DFT results

Formula; Case; Theory; Maximum restoring force on the Cl atom [eV/Å]; Vertical rise Δz of Cl at maximum force [angstrom]; Polar angle of the outgoing velocity as the Cl comes free [°]; E_kin,∥(Cl) on clearing the surface [eV]; Total kinetic energy of the slab atoms at the moment the Cl comes clear [eV]; Largest slab-atom displacement at the moment the ejected Cl comes clear [angstrom]
initially bare Al(110), then modified (added Cl: 2.2 per nm²); recoil ejection of Cl from the surface, kick along the outward normal to the Cl atom, which has 1 Cl-Al bond to the surface and is outermost, 0.90 nm² cell at 0 K, one trajectory after a recoil of 5.266 eV; r2SCAN molecular dynamics; 2.24; 0.61; 1; 0.00; 0.06; 0.94
surface obtained by adding 8.4 Cl atoms per nm² to bare Cu(110); recoil ejection of Cl from the surface, 0.72 nm² slab at 0 K, Cl launched at 3.584 eV along the outward normal from 0.41 Å below the top atom, 3 bonds to substrate Cu, single run; r2SCAN molecular dynamics; 1.73; 0.93; 10; 0.02; 0.10; 0.24